{"formula": "V adatom on free-standing single-layer hexagonal BN with a four-atom vacancy (one N plus its three nearest neighbours) and 6 O-substituted rim atoms", "xc": "RPBE on r2SCAN+rVV10 geometries", "remark": "not checked against measurements; assumes that the spin changes freely", "through-sheet diffusion barrier from where the atom lands [eV]": 0.29}
{"formula": "gas-phase reaction Si(SiCl3)(NMe2)3 → Si(NMe2)3 + SiCl3", "xc": "a collision-limit estimate on r2SCAN-D4//PBE0-D3(BJ)", "remark": "not checked against measurements", "log₁₀ of the upper-bound high-pressure-limit rate coefficient in s⁻¹ at 200 °C": -15.0, "log₁₀ of the upper-bound high-pressure-limit rate coefficient in s⁻¹ at 300 °C": -8.8, "log₁₀ of the upper-bound high-pressure-limit rate coefficient in s⁻¹ at 400 °C": -4.5}
{"formula": "gas-phase dissociative electron attachment e⁻ + AlCl(OSiMe3) → Al(OSiMe3) + Cl⁻", "xc": "ωB97M-V//ωB97X-D3(BJ)", "remark": "not checked against measurements", "0 K thermochemical limit for the reaction [eV]": -0.75}
{"formula": "HCOOH(ads) → HCO(ads) + OH(ads) on Cl-covered Mo(110), initial Cl coverage 5.3 atoms nm⁻²", "case": "slab cell with a surface area of 1.12 nm²", "xc": "r2SCAN+rVV10//rev-vdW-DF2", "remark": "not checked against measurements; the layer rearranges into a higher form than its reference, and a lower one may exist", "reaction energy E_rxn, non-interacting separate adsorbates [eV]": -1.61}
{"formula": "pristine (0001) facet of α-phase Al2O3", "case": "O atom (bonded to C, and to Al of the surface; accepting an H bond from O) of intact adsorbed acetylacetone (enol), 0.73 nm⁻² coverage", "xc": "r2SCAN ΔSCF on r2SCAN+rVV10 geometries", "remark": "at best metastable, as a reacted form is lower; less sure, as electrons probably drifted into a level that the hole pulls down", "O 1s core-level binding energy (CLBE, from the surface's pre-adsorption vacuum level, aligned to one measured peak) [eV]": 538.01, "binding energy offset of the oxygen 1s photoemission peak from the substrate's own peak [eV]": 2.67, "core-hole screening contribution to the O 1s BE shift relative to the substrate signal [eV]": 0.04}
{"formula": "Ru(C3H10N2)(H2O)4³⁺ (aq)", "case": "octahedral, doublet, ligand bound by 2 amine N; ligand, in any protonation state: 1,3-diaminopropane", "xc": "ωB97M-V/SMD//B3LYP-D4 with no outer waters", "HOMO energy [eV]": -10.410, "LUMO level (possibly a diffuse orbital) [eV]": -1.564, "continuum solvation energy [kJ mol⁻¹]": -1830.2, "dipole moment relative to the centre of mass [D]": 8.98}
{"formula": "bare Cu(111)", "case": "RuO4 adsorbed on a full inhibitor layer of CF3COOH (bound by CF3COOH → C2O2F3* + ½ H2; 6.1 per nm²), less one molecule per cell,, 1.48 nm² cell, gas at 10 Pa", "xc": "transition-state theory on r2SCAN+rVV10", "remark": "not checked against measurements; the inhibitors move aside, over an unknown barrier; with estimated vibrations", "log₁₀ of the equilibrium fractional surface coverage of the undissociated molecule at 250 °C, reactions excluded": 0.0}
{"formula": "gas-phase dissociative ionization e⁻ + MgCl(OtBu) → MgCl + OtBu⁺ (rearranged) + 2 e⁻", "xc": "r2SCAN-D4//ωB97X-D3(BJ)", "remark": "not checked against measurements", "0 K thermochemical limit for the reaction [eV]": 9.80}
{"formula": "an O vacancy in amorphous In-Zn oxide (In:Zn = 1:2)", "case": "156-atom sample no. 5, Fermi level at the conduction band minimum, against ½O2", "xc": "r2SCAN", "remark": "a learned potential made the glass; not checked against measurements", "site-minimum formation energy, charge +2 [eV]": 1.74}
{"formula": "the gas-phase dissociation RuF2Cl → RuFCl + F", "xc": "B2GP-PLYP-D3(BJ)//ωB97X-D3(BJ)", "remark": "not checked against measurements", "BDE(0 K) [eV]": 3.33}
{"formula": "wet-etch reaction in which aqueous OH⁻ breaks the Si-Si bond of silicon modeled as a Si(SiH3)3-SiH3 cluster", "case": "reactants plus 3 explicit H2O, etchant conc. 1 M, direct non-adduct route", "xc": "PBE0-D3(BJ)/SMD//B3LYP-D4", "remark": "this method missed its lab check; the change with temperature is unreliable", "log10 of the reaction rate per bond in 1/s from the Eyring equation at 80 °C with 1 M etchant": 0.4}
{"formula": "ethylenediamine-mediated hydrolysis of the Si–O linkage in the SiO2 model compound Si(OSiH3)(OH)2-OSiH3 under aqueous conditions", "case": "plus 3 explicit H2O, etchant conc. 1 M, proceeding associatively", "xc": "PBE0-D3(BJ)/SMD//B3LYP-D4", "remark": "this method missed its lab check", "G(reactant complex) − G(separated reactants) at 25 °C [kJ mol⁻¹]": -9.2, "first transition-state Gibbs energy referenced to infinitely separated reactants (silicon–oxygen bond formation and 2 hydrogen transfers, 25 °C) [kJ mol⁻¹]": 44.4, "relative Gibbs energy of the intermediate adduct (25 °C, separated reactants taken as zero) [kJ mol⁻¹]": 23.0, "G(TS2) − G(separated reactants) for the Si–O bond-breaking step at 25 °C [kJ mol⁻¹]": 52.2, "Gibbs free energy of the product complex relative to the separated reactants at 25 °C [kJ mol⁻¹]": -3.7}